DFT results

Formula & Functional & Remark & Result \\
\hline
film of ScCo on GaSb(001) & r2SCAN with HSE06 band edges & this method failed its lab check & n-type Schottky barrier height 0.17 eV; p-type Schottky barrier height 0.36 eV \\
film of LaH$_2$ on 3C-SiC(001) & DFT-r2SCAN & - & interface energy per unit area 1.87 J/m^2 \\
Nb3Au on diamond(001) & r2SCAN with HSE06 band edges & this method failed its lab check & n-type Schottky barrier height 3.79 eV; p-type Schottky barrier height 1.50 eV \\
orthorhombic Cs$_2$P$_3$(111) grown on InSe(0001) [P6$_3$/mmc] & r2SCAN+rVV10 with HSE06 band edges & - & band offset VBM(film) − VBM(substrate) 1.29 eV; band offset CBM(film) − CBM(substrate) 1.56 eV \\